First-principles data

At the r²SCAN+rVV10 shifted to the HSE06 gap level, FrPaBr6 (space group R-3m) shows a RI at 589 nm (polarization ⊥ c) of 1.91 and a c-axis refractive index at 589 nm of 1.90.
At the r²SCAN+U+rVV10 shifted to the HSE06 gap level, CsCo2PdBr8 (space group R-3) shows a RI at 589 nm (polarization ⊥ c) of 2.54 and a c-axis refractive index at 589 nm of 2.22.
According to r²SCAN shifted to the HSE06 gap + SOC, PbBi2F8 (space group C2/m) has a n(589 nm) at 26° from c of 1.89, a refractive index along the b axis at 589 nm of 1.92 and a real part of the refractive index at 589 nm with the electric field 14° off the a axis of 1.93.
At the r²SCAN shifted to the HSE06 gap level, EuGa2(SeO3)4 (space group P2/m) shows a n(589 nm) at 27° from c of 1.94, a real part of the refractive index at 589 nm with the electric field 25° off the a axis of 1.97 and a refractive index along the b axis at 589 nm of 2.02.
At the r²SCAN shifted to the HSE06 gap level, platinum pyrophosphate (space group P-1) shows a RI at 589 nm (vibration direction 48° from b) of 1.86, a n(589 nm) at 18° from c of 1.96 and a real part of the refractive index at 589 nm with the electric field 31° off the a axis of 2.00.
According to r²SCAN+U shifted to the HSE06 gap, Rb7Fe2O8 (space group P2_1/c) has an index of refraction at 589 nm almost perpendicular to the ab-plane of 1.75, a refractive index along the b axis at 589 nm of 1.97 and a real part of the refractive index at 589 nm with the electric field 4° off the a axis of 1.98.
At the r²SCAN+rVV10 shifted to the HSE06 gap level, C20H22Cl2N2O6PdS2 (space group P-1) shows a n(589 nm) at 33° from c of 1.69, a RI at 589 nm (vibration direction 14° from b) of 2.00 and a real part of the refractive index at 589 nm with the electric field 45° off the a axis of 2.06.
At the r²SCAN+rVV10 shifted to the HSE06 gap level, Tl2RuCl4F2 (space group C2/m) shows a c-axis refractive index at 589 nm of 2.04, a n(589 nm) for E ⊥ bc of 2.10 and a refractive index along the b axis at 589 nm of 2.23.
At the r²SCAN+rVV10 shifted to the HSE06 gap level, sulfur tetrabromide (space group Ama2) shows a n_a(589 nm) of 3.39, a refractive index along the b axis at 589 nm of 2.78 and a c-axis refractive index at 589 nm of 2.51.
At the r²SCAN+U shifted to the HSE06 gap level, NiIrF6 (space group R-3) shows a RI at 589 nm (polarization ⊥ c) of 1.87 and a c-axis refractive index at 589 nm of 2.03.
At the r²SCAN+rVV10 shifted to the HSE06 gap level, NaCaLaCl6 (space group P-31c) shows a RI at 589 nm (polarization ⊥ c) of 1.70 and a c-axis refractive index at 589 nm of 1.67.
At the r²SCAN shifted to the HSE06 gap level, CuPdGaO4 (space group Imma) shows a n_a(589 nm) of 4.59, a refractive index along the b axis at 589 nm of 3.26 and a c-axis refractive index at 589 nm of 3.86.
According to r²SCAN shifted to the HSE06 gap, CaSn3(P2O7)2 (space group P2_1/c) has a n(589 nm) at 5° from c of 1.86, a n (λ = 589 nm, E nearly ⊥ bc) of 2.06 and a refractive index along the b axis at 589 nm of 2.26.
According to r²SCAN+rVV10 shifted to the HSE06 gap, Cs2LiRhBr6 (space group P-3m1) has a RI at 589 nm (polarization ⊥ c) of 2.04 and a c-axis refractive index at 589 nm of 2.03.
According to r²SCAN+rVV10 shifted to the HSE06 gap, RbInP2Se7 (space group C2) has a n(589 nm) at 9° from c of 2.63, a refractive index along the b axis at 589 nm of 2.73 and a n (λ = 589 nm, E nearly ⊥ bc) of 2.87.
According to r²SCAN+U+rVV10 shifted to the HSE06 gap, NiZrBr6 (space group P-31m) has a RI at 589 nm (polarization ⊥ c) of 2.10 and a c-axis refractive index at 589 nm of 2.25.
At the r²SCAN+rVV10 shifted to the HSE06 gap level, Pb9O4Br10 (space group P4/n) shows a RI at 589 nm (polarization ⊥ c) of 2.45 and a c-axis refractive index at 589 nm of 2.37.
According to r²SCAN+rVV10 shifted to the HSE06 gap, LaIn2GaBr6 (space group R3) has a RI at 589 nm (polarization ⊥ c) of 2.21 and a c-axis refractive index at 589 nm of 2.15.
At the r²SCAN+rVV10 shifted to the HSE06 gap level, Tl3Ho2ScSe6 (space group C2/m) shows a n_a(589 nm) of 3.03, a refractive index along the b axis at 589 nm of 3.03 and a n(589 nm, E ⊥ ab) of 3.21.
According to r²SCAN+rVV10 shifted to the HSE06 gap, BaSn3S4 (space group Cmcm) has a n_a(589 nm) of 3.51, a refractive index along the b axis at 589 nm of 3.15 and a c-axis refractive index at 589 nm of 3.65.
At the r²SCAN shifted to the HSE06 gap level, TlS2AtO8 (space group C2/m) shows a n (λ = 589 nm, E nearly ⊥ bc) of 1.65, a refractive index along the b axis at 589 nm of 1.91 and a n(589 nm) at 5° from c of 1.95.
At the r²SCAN+U+rVV10 shifted to the HSE06 gap level, K3Mn2Br2Cl5 (space group I4/mmm) shows a RI at 589 nm (polarization ⊥ c) of 1.74 and a c-axis refractive index at 589 nm of 1.76.
According to r²SCAN+U+rVV10 shifted to the HSE06 gap, CsFeH3CP2O10 (space group P2_1/c) has a n(589 nm) at 14° from c of 1.62, a real part of the refractive index at 589 nm with the electric field 14° off the a axis of 1.64 and a refractive index along the b axis at 589 nm of 1.70.
At the r²SCAN shifted to the HSE06 gap level, CsRu(PO4)2 (space group P-3) shows a RI at 589 nm (polarization ⊥ c) of 2.48 and a c-axis refractive index at 589 nm of 2.27.
At the r²SCAN shifted to the HSE06 gap level, Ca2Cu(PO4)2 (space group C2/m) shows a n(589 nm) at 9° from c of 1.62, a n (λ = 589 nm, E nearly ⊥ bc) of 1.69 and a refractive index along the b axis at 589 nm of 1.71.
At the r²SCAN+rVV10 shifted to the HSE06 gap level, needle-like SrHfSe3 (space group Pnma) shows a n_a(589 nm) of 3.85, a refractive index along the b axis at 589 nm of 3.71 and a c-axis refractive index at 589 nm of 3.69.
According to r²SCAN+rVV10 shifted to the HSE06 gap, C13H19BO3 (space group P-1) has a n(589 nm) at 41° from c of 1.55, a n(589 nm) at 52° from c of 1.76 and a RI at 589 nm (vibration direction 35° from b) of 1.80.
At the r²SCAN+U+rVV10 shifted to the HSE06 gap level, Na6Mn3Cl14 (space group P3) shows a RI at 589 nm (polarization ⊥ c) of 1.82 and a c-axis refractive index at 589 nm of 1.77.
At the r²SCAN+rVV10 shifted to the HSE06 gap level, C12H15FN2O4 (space group C2) shows an index of refraction at 589 nm almost perpendicular to the ab-plane of 1.57, a refractive index along the b axis at 589 nm of 1.73 and a real part of the refractive index at 589 nm with the electric field 7° off the a axis of 1.89.
According to r²SCAN+rVV10 shifted to the HSE06 gap, ZnIn2Se3S (space group P1) has a RI at 589 nm (vibration direction 62° from b) of 2.77, a n(589 nm) at 21° from c of 2.91 and a RI at 589 nm (vibration direction 45° from b) of 2.93.
At the r²SCAN shifted to the HSE06 gap level, InZr2(PO4)3 (space group R-3c) shows a RI at 589 nm (polarization ⊥ c) of 1.79 and a c-axis refractive index at 589 nm of 1.82.
At the r²SCAN+rVV10 shifted to the HSE06 gap level, In2Po5 (space group C2/m) shows a refractive index along the b axis at 589 nm of 4.75, a n(589 nm) at 20° from c of 4.45 and a real part of the refractive index at 589 nm with the electric field 14° off the a axis of 4.74.